First-principles data

Task: estimate the PBEsol + non-self-consistent spin-orbit coupling on rescaled r2SCAN geometries result for a free-standing (100) slab, 1.42 nm thick, of cubic Mo3Al (space group Pm-3n, #223) (11 atomic planes, top and bottom surfaces both Al/Mo-terminated, 300 K, in-plane transport along the more conductive <100> direction) (remark: not checked against measurements).
Answer: ballistic Landauer conductance per width 9.49 G₀/nm, Sharvin conductance per unit cross section GSh/A 0.520 ×10¹⁵ S/m², per-area ballistic conductance ratio (G/A)/(G/A)_bulk 0.939 and ratio of electrical conductivity to that of the bulk for a common constant relaxation time 0.699

Task: estimate the PBEsol on rescaled r2SCAN geometries result for a free-standing (0001) slab, 2.32 nm thick, of hexagonal VSi2 (space group P6222, #180) (11-atomic-layer film with current flowing along [11-20] at 300 K) (remark: not checked against measurements).
Answer: ballistic Landauer conductance per width 10.9 G₀/nm, Sharvin conductance per unit cross section GSh/A 0.364 ×10¹⁵ S/m², per-area ballistic conductance ratio (G/A)/(G/A)_bulk 0.845, ratio of electrical conductivity to that of the bulk for a common constant relaxation time 0.741 and relative contribution of the majority spin channel to the total ballistic conductance 48 %

Q: What does RPBE on rescaled r2SCAN geometries give for a free-standing 0.88 nm thick (100) film of TaN (space group Fm-3m) (4 atomic layers, 300 K, current along [011]) (remark: not checked against measurements)?
A: The ballistic-limit G/W (chemical potential shift Δμ = -0.2 eV) is 16.5 G₀/nm, the ballistic-limit G/W (chemical potential shift Δμ = -0.1 eV) is 16.7 G₀/nm, the ballistic-limit G/W (chemical potential shift Δμ = +0.1 eV) is 17.3 G₀/nm and the ballistic-limit G/W (chemical potential shift Δμ = +0.2 eV) is 17.6 G₀/nm.

Task: estimate the DFT-r2SCAN result for a free-standing (101) slab, 1.19 nm thick, of tetragonal MoSi2 (space group I4/mmm, #139) (conduction along [010] at 300 K, slab of 12 atomic layers cleaved to leave Si 0.99 Å above the underlying Mo plane on each face, ordered array of 7.4 H adatoms per nm² on the upper face) (remark: not checked against measurements).
Answer: ballistic-limit G/W (chemical potential shift Δμ = -0.2 eV) 6.09 G₀/nm, ballistic-limit G/W (chemical potential shift Δμ = -0.1 eV) 5.67 G₀/nm, ballistic-limit G/W (chemical potential shift Δμ = +0.1 eV) 4.35 G₀/nm and ballistic-limit G/W (chemical potential shift Δμ = +0.2 eV) 4.39 G₀/nm

Task: estimate the DFT-r2SCAN result for a free-standing (111) slab, 1.24 nm thick, of orthorhombic TiSi2 (space group Fddd, #70) (a<b<c axis convention, 20 atomic layers, both sides ending in Si with the cut 0.28 Å above the next Si layer, ordered layer of adsorbed N (4.4 atoms/nm²) on the top surface, evaluated at 300 K for current along [10-1]) (remark: not checked against measurements).
Answer: ballistic Landauer conductance per width 5.58 G₀/nm, Sharvin conductance per unit cross section GSh/A 0.349 ×10¹⁵ S/m², per-area ballistic conductance ratio (G/A)/(G/A)_bulk 0.598 and ratio of electrical conductivity to that of the bulk for a common constant relaxation time 0.285

Task: estimate the PBEsol on rescaled r2SCAN geometries result for a free-standing (111) slab, 3.03 nm thick, of cubic OsAl (space group Pm-3m, #221) (thickness 35 atomic layers, two Al-terminated surfaces, T = 300 K, I ∥ [10-1]) (remark: not checked against measurements).
Answer: ballistic-limit G/W (chemical potential shift Δμ = -0.2 eV) 36.7 G₀/nm, ballistic-limit G/W (chemical potential shift Δμ = -0.1 eV) 36.8 G₀/nm, ballistic-limit G/W (chemical potential shift Δμ = +0.1 eV) 31.2 G₀/nm and ballistic-limit G/W (chemical potential shift Δμ = +0.2 eV) 30.3 G₀/nm

Task: estimate the DFT-r2SCAN result for a free-standing (010) slab, 3 nm thick, of orthorhombic NiSi (space group Pnma, #62) (thickness: 18 atomic layers, top-side adsorbate: ordered H at 3.5 atoms/nm², temperature: 300 K, transport direction: [001]) (remark: not checked against measurements).
Answer: ballistic Landauer conductance per width 13.7 G₀/nm, Sharvin conductance per unit cross section GSh/A 0.354 ×10¹⁵ S/m², per-area ballistic conductance ratio (G/A)/(G/A)_bulk 0.705, ratio of electrical conductivity to that of the bulk for a common constant relaxation time 0.457 and fraction of the adsorbate-free film's ballistic conductance along the same lattice direction 0.851

Task: estimate the RPBE on rescaled r2SCAN geometries result for a free-standing 0.64 nm thick (110) film of HfN (space group Fm-3m) (4 atomic layers, 300 K, current along [001]) (remark: not checked against measurements; functionals differ widely on its moments; another spin state competes).
Answer: ballistic Landauer conductance per width 6.01 G₀/nm, Sharvin conductance per unit cross section GSh/A 0.723 ×10¹⁵ S/m², per-area ballistic conductance ratio (G/A)/(G/A)_bulk 0.693, ratio of electrical conductivity to that of the bulk for a common constant relaxation time 0.398 and relative contribution of the majority spin channel to the total ballistic conductance 49 %